Computed values

Crystal, System, Method, Remark, Quadrupole coupling C_Q of ⁷¹Ga [MHz]
low-density a-InGaZnO4 model with ρ = 5.53 g·cm⁻³, "Ga atom (bonded to 4 O; 2.84 Å from the defect) at interstitial H (charge +1; as a hydroxyl; nearest metals Ga at 2.4 Å, Ga at 2.5 Å, In at 2.7 Å, Ga at 2.8 Å and In at 3.5 Å)", HSE06 on r²SCAN geometries, such values missed their lab check; a learned potential made the glass, -18.8